At the HSE06 level, Si on C's site next to a vacancy of C in 4H-SiC (P63mc) (4H polytype, charge +1, spin 1/2, on the quasi-cubic site of C and the quasi-cubic site of C, about C1 symmetry, nucleus: Si with 2 C at 1.89 Å and 2 Si at 2.20 to 2.56 Å, 3.2 Å from the atom with the most spin) shows a Voronoi spin population of the atom of 0.108 electrons, a s-projected spin magnetization within the atom's PAW sphere of 0.021 electrons, a site-projected net spin of p character (PAW sphere) of 0.028 electrons and an atomic d spin population ρ$_d$ (PAW sphere) of 0.014 electrons.
At the HSE06 level, a vacancy of Ga in zinc-blende GaP (F-43m) (charge 0, spin 3/2, about Td symmetry, nucleus: Ga with 4 P at 2.36 Å, 4.58 Å from the atom with the most spin, mean of 12 alike) shows a Voronoi spin population of the atom of -0.001 electrons, a s-projected spin magnetization within the atom's PAW sphere of -0.001 electrons, a site-projected net spin of p character (PAW sphere) of -0.002 electrons and an atomic d spin population ρ$_d$ (PAW sphere) of 0.001 electrons.